Computed values

formula & symmetry & functional & result & experiment \\
\hline
delta-AuSn & - & r²SCAN & enthalpy of formation -0.1 eV atom⁻¹ & formation enthalpy = -30.45 kJ/mol (Δ, 273 K) \\
Be3As4Se & P-4m2 & r²SCAN & modulus of rigidity (G) 57 GPa; Young's modulus 138 GPa & - \\